Calculated properties

DFT (LDA) gives HfTiTaN3 (P3m1) a lattice constant a of 3.068 Å, a lattice constant c of 7.492 Å, a density of 12.21 g/cm³, a mean distance to the nearest neighbour of 2.152 Å and a shortest distance between two atoms of 2.115 Å.
DFT-PBEsol gives hexagonal Laves phase Be2Fe (10-10) (7.2 Å film) a density of states within about 0.2 eV of the Fermi level of 0.463 states/eV per atom, a spin polarisation near the Fermi level of -14.60 % and a largest spin moment on one atom of 2.322 μB.
DFT-PBE predicts that ordered Al0.5Ga0.5N (10-10) (R-3m) (4.3 Å film) has an ionization potential of 3.90 eV.
DFT-r2SCAN gives a 2D sheet of MnBiSbTe4 (R3m) (1 layer) an electron affinity of 3.92 eV.